Computed values

Calculations on the titanium indium antimonide Ti6InSb (Pm-3) (partner: Cu(001), face: (1 1 0)) with r2SCAN meta-GGA yield a r²SCAN adhesion energy per unit area on copper (001) of 3.27 J m-2 and a wetting ratio with the copper (001) surface calculated using the r²SCAN meta-GGA of 0.94.